Task: estimate the r²SCAN+rVV10 result for one Pd adatom on free-standing monolayer 1H-MoS₂ with two S vacancies, one per face at the closest possible separation, under 6% biaxial tensile strain (saddle-point geometry for through-sheet diffusion) (remark: the spin state depends on the k-mesh).
Answer: Hirshfeld atomic spin moment, Pd 0.00 μB and total magnetic moment 0 μB